{"compound": "Si(100)-(2×1):NH2,H (one pair per dimer, NH2 confined to one side of the dimer row)", "system": "reaction N-H* + MoO2Cl2 → N-MoO2Cl* + HCl, cell footprint 1.18 nm²", "method": "r²SCAN+rVV10", "Mo-N distance of the bond formed in the reaction, in the product geometry [Å]": 1.91}